transition-state theory on r²SCAN+rVV10 predicts that tetrakis(dimethylamido)hafnium adsorbed on a full inhibitor layer of acetic acid (bound by AcOH + OH* → C2H3O2* + H2O; 3.4 per nm²), less one molecule per cell, on amorphous WO₃ with 4.1 × 10¹⁴ OH/cm² (model of W native oxide) (surface cell area 1.46 nm², p = 10 Pa) (remark: not checked against measurements; one patch of a glass that a learned potential made; with estimated vibrations) has a log₁₀ of the equilibrium fractional surface coverage of the undissociated molecule at 250 °C, reactions excluded of -3.8.